LAK run on monoclinic Ni3Pt5Si4 (space group C2, monoclinic) (remark: doubtful: it includes the strain energy of another functional's geometry) finished: ΔE relative to the I-42m ordered structure (75% unlike pairs) = 33.02 meV per atom
PBEsol run on CrMnAs2 (space group Pmn21) finished: total magnetic moment per atom = 0.7 Bohr magnetons per atom
MACE-MPA-0 (machine-learned potential) run on Lu4Sn3PbO14 (space group R-3m) finished: mean atomic volume = 13 A^3/atom
PBEsol run on rhombohedral Cr2Ti3Hf2N7 (space group R3m, rhombohedral) finished: mean atomic volume = 10 A^3/atom
BEEF-vdW run on rhombohedral Y2Ru3Au (space group R-3m, rhombohedral) finished: mean atomic volume = 19 A^3/atom
MACE-MPA-0 (machine-learned potential) run on rhombohedral MgHg5Se6 (space group R32, rhombohedral) finished: mean atomic volume = 30 A^3/atom
r2SCAN+D3(BJ) run on VSe5 (space group Cmcm), no spin finished: a = 3.441 Å, unit-cell parameter b = 13.31 Å, lattice constant c = 12.18 Å, theoretical density = 5.307 g/cm3, avg. NN distance r_NN = 2.457 Å
PBEsol run on hexagonal Hf3TiP4 (space group P-6m2, hexagonal) finished: D(E) averaged from about 0.4 eV below to about 0.4 eV above E_F = 0.302 states/eV per atom
PBEsol run on orthorhombic TaAu2 (space group Immm, orthorhombic) (remark: without LO-TO splitting) finished: highest Γ-point phonon frequency = 159 cm-1
LDA run on cubic Fe2MnNi (space group Fm-3m, cubic) finished: total magnetic moment per atom = 1.8 Bohr magnetons per atom
HSE06 run on Mg3La2LuN3O3 (space group C2/m) finished: mean atomic volume = 14 A^3/atom
evGW0@r2SCAN run on rhombohedral NaLiTa2O6 (space group R3, rhombohedral), ordered, space group R3, 46% unlike pairs finished: theoretical energy band gap = 7.2 eV
HSE06 run on tetragonal HfCoAl5 (space group P4/mmm, tetragonal) (remark: doubtful: it includes the strain energy of another functional's geometry) finished: ΔE_f = -0.4 eV per atom
MACE-MPA-0 (machine-learned potential) run on monoclinic Co2PtNi8 (space group C2/m, monoclinic) finished: lowest zone-center optical phonon frequency (negative if imaginary) = 118.5 cm-1
r2SCAN run on monoclinic Hf2O3 (hafnium sesquioxide) (space group C2/m, monoclinic), uniaxial [010] strain of +0.75% finished: maximum distance from Hf to its first-shell neighbors = 2.226 Å, average transverse strain = -0.285 %
PBEsol run on tetragonal Au4Pb (space group I4/mmm, tetragonal) finished: mean atomic volume = 23 A^3/atom
PBEsol run on tetragonal Ir4Cu3Al (space group I4/mmm, tetragonal) finished: bulk modulus B = 262 GPa
optB86b-vdW run on Pt3S2Te2Se2, isolated sheet finished: EA = 4.5 eV
MACE-MPA-0 (machine-learned potential) run on tetragonal Pb3MgSe4 (space group I4/mmm, tetragonal) finished: bulk modulus B = 46 GPa
HSE06 run on SrWO4 (space group I41/amd) finished: theoretical minimum vertical band gap = 6.163 eV, arithmetic mean of the Voigt and Reuss shear moduli = 23.55 GPa, VRH Young's modulus = 62.94 GPa, elastic stiffness coefficient c11 = 123.5 GPa, elastic stiffness coefficient c12 = 21.39 GPa, elastic stiffness coefficient c13 = 37.99 GPa
SCAN+rVV10 run on cubic Sr2UCdO6 (space group Fm-3m, cubic) finished: mean atomic volume = 15 A^3/atom
DSH run on Rb2Hg3Pb2S8 (space group P-1) finished: theoretical energy band gap = 2.3 eV
SevenNet-l3i5 (machine-learned potential) run on tetragonal NpIr2Ge2 (space group I4/mmm, tetragonal) finished: lowest zone-center optical phonon frequency (negative if imaginary) = 16.21 cm-1
PET-OMAD-S (machine-learned potential) run on monoclinic BiSbSe3 (space group C2/m, monoclinic) (remark: doubtful: it relaxed to a cell whose proportions differ from the given one's by over 8%; without LO-TO splitting) finished: highest Γ-point phonon frequency = 186 cm-1